Calculated properties

BaRhIn4 (Pmma, No. 51)
functional: DFT-r2SCAN
mean atoms-in-molecules (AIM) charge on Ba: 1.19 e
mean atoms-in-molecules (AIM) charge on Rh: -1.03 e
mean atoms-in-molecules (AIM) charge on In: -0.04 e

EuCu4As2 (R-3m, No. 166)
functional: DFT-r2SCAN
net magnetic moment μ: 0.98 μB/atom

ZrPdGa2 (Pnma)
functional: DFT-r2SCAN
mean atoms-in-molecules (AIM) charge on Zr: 1.53 e
mean atoms-in-molecules (AIM) charge on Pd: -0.93 e
mean atoms-in-molecules (AIM) charge on Ga: -0.30 e

Rh2IrAl3 (P4/mmm, No. 123)
functional: DFT-r2SCAN
L*: 72
a* value: 2
CIELAB yellow-blue coordinate b*: 4
C* (CIELAB color): 4

Cs3OsN3 (P63/m)
functional: r2SCAN+rVV10
electron mass m* in the basal (ab) plane: 5.3 m_0
electron effective mass along c: 3.2 m_0

Mn2Pd5Pt (Pbam, No. 55)
functional: DFT-r2SCAN
μ_Mn: 4.16 μ_B
μ_Pt: 0.26 μ_B

Sr5Fe5O14 (Pmmm, No. 47)
functional: r2SCAN+U
mean atoms-in-molecules (AIM) charge on Sr: 1.62 e
mean atoms-in-molecules (AIM) charge on Fe: 1.87 e
mean atoms-in-molecules (AIM) charge on O: -1.25 e

ScRhAl (Imma, No. 74)
functional: DFT-r2SCAN
volume-normalised absorption cross-section of a small spherical particle in water over 400–700 nm: 18 μm²/μm³
volume-normalised absorption cross-section of a small spherical particle in water over 700–1350 nm: 6.1 μm²/μm³